DFT results

Q: What does r²SCAN give for TiPd12Cu3 (space group P4/mmm)?
A: The shortest Pd–Cu distance is 2.71 Å, the NN Pd–Pd separation is 2.71 Å and the shortest Ti–Pd distance is 2.73 Å.

Task: estimate the r²SCAN result for Mg2CoGa3 (space group Cmcm).
Answer: shortest Co–Ga distance 2.46 Å and shortest Mg–Ga distance 2.85 Å

Task: estimate the r²SCAN result for MgPdZn4 (space group F-43m).
Answer: NN Zn–Zn separation 2.48 Å, shortest Pd–Zn distance 2.91 Å and shortest Mg–Zn distance 2.92 Å

Task: estimate the r²SCAN result for CaYZn10 (space group Pmmm).
Answer: NN Zn–Zn separation 2.57 Å, shortest Ca–Zn distance 3.04 Å and shortest Y–Zn distance 3.06 Å

Task: estimate the r²SCAN+rVV10 result for LaCuSe2 (space group P21/c).
Answer: shortest Cu–Se distance 2.37 Å and shortest La–Se distance 2.97 Å

Task: estimate the r²SCAN result for SrPd3In3 (space group P63/m).
Answer: shortest Pd–In distance 2.68 Å and shortest Sr–Pd distance 3.07 Å

Q: What does r²SCAN give for Pd2AsTe (space group P-6m2)?
A: The shortest Pd–As distance is 2.66 Å and the shortest Pd–Te distance is 2.75 Å.

Q: What does r²SCAN give for Ba2Zn4Ga3Si (space group P-4m2)?
A: The shortest Zn–Ga distance is 2.62 Å, the shortest Zn–Si distance is 2.62 Å and the shortest Ba–Zn distance is 3.42 Å.

Q: What does r²SCAN+rVV10 give for C13H7ClF3NO2S (space group P-1)?
A: The shortest C–H distance is 1.08 Å, the shortest O–N distance is 1.23 Å, the shortest C–F distance is 1.34 Å, the NN C–C separation is 1.38 Å, the shortest C–Cl distance is 1.73 Å and the shortest C–S distance is 1.75 Å.

Q: What does r²SCAN+rVV10 give for AuAsSe (space group P21/c)?
A: The shortest As–Se distance is 2.41 Å and the shortest Au–As distance is 2.48 Å.

Q: What does r²SCAN give for TiIr2Cu (space group P4/mmm)?
A: The shortest Ir–Cu distance is 2.65 Å and the shortest Ti–Ir distance is 2.65 Å.

Q: What does r²SCAN give for LaAgAuSi2 (space group I-4m2)?
A: The NN Si–Si separation is 2.35 Å, the shortest Ag–Si distance is 2.60 Å, the shortest Au–Si distance is 2.60 Å and the shortest La–Si distance is 3.28 Å.

Task: estimate the r²SCAN result for YCuZn (space group Pnma).
Answer: shortest Cu–Zn distance 2.51 Å and shortest Y–Cu distance 2.91 Å

Task: estimate the r²SCAN result for SrAu3Sn2 (space group C2/m).
Answer: shortest Au–Sn distance 2.71 Å and shortest Sr–Au distance 3.28 Å

Task: estimate the r²SCAN+rVV10 result for Bi(AsF6)F2 (space group P21/m).
Answer: shortest As–F distance 1.69 Å and shortest Bi–F distance 2.22 Å

Q: What does r²SCAN+rVV10 give for C15H13Cl2CoN5S (space group P-1)?
A: The shortest C–H distance is 1.08 Å, the shortest C–N distance is 1.15 Å, the NN N–N separation is 1.31 Å, the NN C–C separation is 1.39 Å, the shortest C–S distance is 1.71 Å and the shortest Co–N distance is 1.94 Å.

Q: What does r²SCAN+U give for Cu2Fe3P6TeO24 (space group P1)?
A: The shortest P–O distance is 1.48 Å, the shortest Fe–O distance is 1.90 Å, the shortest Te–O distance is 1.90 Å and the shortest Cu–O distance is 1.91 Å.

Q: What does r²SCAN give for SrPd5 (space group P6/mmm)?
A: The NN Pd–Pd separation is 2.69 Å and the shortest Sr–Pd distance is 3.13 Å.

Task: estimate the r²SCAN+U result for RbCa2CeCl8 (space group P2/m).
Answer: shortest Ca–Cl distance 2.71 Å, shortest Ce–Cl distance 2.75 Å and shortest Rb–Cl distance 3.11 Å

Task: estimate the r²SCAN+rVV10 result for Cs2NaAsBr6 (space group Fm-3m).
Answer: shortest As–Br distance 2.64 Å, shortest Na–Br distance 2.85 Å and shortest Cs–Br distance 3.89 Å

Q: What does r²SCAN give for Y3Mg2In (space group P-3m1)?
A: The shortest Y–Mg distance is 3.20 Å and the shortest Y–In distance is 3.27 Å.

Q: What does r²SCAN give for MnCuGaAl (space group Pmmm)?
A: The shortest Cu–Al distance is 2.63 Å and the shortest Mn–Ga distance is 2.63 Å.

Task: estimate the r²SCAN result for MgMnCu4 (space group F-43m).
Answer: NN Cu–Cu separation 2.43 Å, shortest Mg–Cu distance 2.85 Å and shortest Mn–Cu distance 2.85 Å

Q: What does r²SCAN give for K6Na14MgTl18 (space group Pm-3)?
A: The shortest Mg–Tl distance is 3.15 Å, the shortest Na–Tl distance is 3.22 Å and the shortest K–Tl distance is 3.67 Å.